{"formula": "alpha-Sn", "sg": "Fd-3m", "case": "+1.5% biaxial strain in the (001) plane", "xc": "LDA (VWN)", "density of states within about 0.2 eV of the Fermi level [states/eV per atom]": 0.102}
{"formula": "hafnium germanide (Hf2Ge)", "sg": "I4/mcm, no. 140", "case": "(001) in-plane biaxial strain of -2.4%", "xc": "BLYP", "remark": "doubtful: the k-mesh, or the interpolation on it, may be too coarse", "density of states within about 0.2 eV of the Fermi level [states/eV per atom]": 0.502}